Simulation summary

We ran DFT (PBEsol) on orthorhombic Na2CuSbS4 (Pmm2) (remark: doubtful: it relaxed to a cell whose proportions differ from the given one's by over 8%) and found that its DOS near EF (about ±0.4 eV) is 0.538 states/eV per atom, its spin polarization near the Fermi level is -15.61 %, its maximum local spin moment is 0.203 μ_B and its total energy with respect to the I-42m-ordered phase is 120.4 meV/atom.